[r2SCAN meta-GGA] FeRu3Zn12 [Amm2] (remark: doubtful): mixing energy relative to RuZn3 and FeZn3 in the I4/mmm structure = -17.71 meV per atom
[HSE06 hybrid DFT] Fe3RuZn12 [Amm2] (remark: not the ground state; doubtful: it includes the strain energy of another functional's geometry): mixing energy relative to RuZn3 and FeZn3 in the I4/mmm structure = -28.19 meV per atom